compound	space group	system	theory	remark	result
Al1 B1 N2	-	(112̄0) surface slab, ca. 9 Å thick, in the ordered crystal's own setting, outermost Al sites occupied by Sb	DFT-LDA	-	calculated bandgap energy 3.0 eV
Cd9 Hg2 S12 Zn1	#8	-	r2SCAN meta-GGA	-	enthalpy of formation -0.7 eV per atom
Fe1 Ni1	#59	(1 0 0) surface, 3.8-Å-thick slab	PET-OMat-S (machine-learned potential)	-	surface energy γ 2.3 J m-2
In3 N7 Sc4	#166	Ti_Sc (site 2 of 2), Ti doping level: 25%	r2SCAN meta-GGA	doubtful	cell spin magnetic moment 0.156 μ_B; maximum spin magnetic moment on a single atom 0.109 μ_B
Al2 Nb1 O8 Ta1	#8	-	DFT (PBE)	-	electron band mass 2.25 mₑ
3R-calcium disilicide	#166	(101̄1) surface, 6.5-Å-thick slab	DFT-LDA	-	vacuum work function 4.1 eV
Nb5Si3	P63/mcm	-	DFT (PBE)	-	electronic density of states near the Fermi level (within about 0.4 eV) 0.706 states/eV per atom
S3 Se1 Te1 Zn5	#44	(0 1 0) surface, 5.9-Å-thick slab	DFT (PBEsol)	-	CBM depth below vacuum 3.8 eV
ordered Zr₀.₇₅Ti₀.₂₅O₂	#121	neutral Hᵢ, 24-atom simulation cell, with respect to the elemental phases	LAK	doubtful: it includes the strain energy of another functional's geometry	formation energy 2.4 eV
half-Heusler LiMgBi	-	neutral Va_Bi, 24-atom simulation cell, with respect to the elemental phases	WC	doubtful: it includes the strain energy of another functional's geometry	formation energy 2.8 eV
rock-salt ScN	Fm-3m	(001) surface, 6.8 Å film	DFT (PBE)	-	average nearest-neighbour interatomic distance 2.200 Å; slab thickness between the outermost nuclei 4.418 Å; min. internuclear distance 2.191 Å
Ti1 W1	#65	(1 0 0) surface, 4.7-Å-thick slab	DFT (PBE)	-	vacuum work function 3.5 eV
Na2Zn2AsSb	P4mm	neutral Zn-on-Na antisite (9-fold site), 24-atom cell	DFT (PBEsol)	-	mean outward relaxation of the nearest neighbours around the defect -0.046 Å; largest atomic shift in the host crystal 0.127 Å
Fe2 Mg1 O3	#139	(0 0 1) surface, 12.9-Å-thick slab	DFT (PBEsol)	-	vacuum work function 3.3 eV
Ir1 Si1 Ta1	#62	Pt_Ir, 1/8 substitution	optB88-vdW	-	electronic density of states near the Fermi level (within about 0.4 eV) 0.323 states/eV per atom
rock-salt lead telluride	#225	(0 0 1) surface, 12.9-Å-thick slab	DFT (PBE)	doubtful: it includes the strain energy of another functional's geometry	surface energy γ 0.1 J m-2